Calculated properties

PBEsol on HSE06 geometries predicts that a Si dopant on a Hf site (Si_Hf) in monoclinic hafnium oxide (charge +1, spin 1/2, about C1 symmetry, nucleus: O with 3 Hf at 2.07 to 2.19 Å and 1 O at 2.19 Å, with the most spin) has an a_iso(¹⁷O) of -47.7 MHz, a ¹⁷O anisotropic HFCC A_aniso (A∥ = A_iso + 2A_aniso) of -69.8 MHz, an oxygen-17 quadrupole coupling constant (QCC) of -6.02 MHz and a local spin population from Voronoi analysis of 0.441 electrons.